compound	theory	remark	result
Pm-3m HoMg(110) on Pnma YScO3(100)	r2SCAN+rVV10 with HSE06 band edges	this method failed a lab check: a barrier's change between two metals on one substrate; 4f levels left out	electron injection barrier 1.69 eV; hole injection barrier 4.61 eV
interface between Ag (001) and PtSi (111)	r2SCAN+rVV10	-	work of interfacial separation per unit area 2.11 J/m^2; work of adhesion Wad (at most 2γ_metal) 2.11 J/m^2; Young contact angle θY 51 degrees; interface distance d_int 1.82 angstrom
I4/mmm Sr3Ti2O7(001) on P-4m2 Si3Ge(110) [diamond structure (100)]	r2SCAN+rVV10	-	shortest distance across the interface 1.68 angstrom; interface dipole Δ -3.86 eV
AlInP2 (112) [zincblende (110)]/Ge (110) interface, fit 2	r2SCAN+rVV10 with HSE06 band edges	not checked against measurements	valence band offset (AlInP2 relative to Ge) -1.29 eV; conduction band offset (AlInP2 relative to Ge) 0.22 eV
Pm-3m LaAlO3(110) on C2/c Nb2O5(100)	r2SCAN+rVV10	-	interface separation energy 1.47 J/m^2; shortest distance across the interface 1.88 angstrom; interface dipole Δ -1.01 eV
P-3m1 HfSe2(0001) on P-3m1 CaMg2Bi2(0001)	r2SCAN+rVV10	-	interface separation energy 0.54 J/m^2; shortest distance across the interface 2.74 angstrom; interface dipole Δ 1.34 eV
amorphous Hf0.8Al0.2O1.38N0.35 on 4H-SiC	r2SCAN	a learned potential made the glass	insulator density 8.332 g/cm3; optical dielectric constant of the insulator 4.436
AlxGa1−xAs (x = 0.4375)/InxGa1−xP (x = 0.5) heterojunction, (001) orientation, at the in-plane lattice constant of GaAs	HSE06 + SOC	-	conduction band offset (In0.5Ga0.5P relative to Al0.4375Ga0.5625As) -0.205 eV; valence band offset (Al0.4375Ga0.5625As relative to In0.5Ga0.5P) 0.230 eV; calculated energy gap of Al0.4375Ga0.5625As 1.916 eV; calculated energy gap of In0.5Ga0.5P 1.940 eV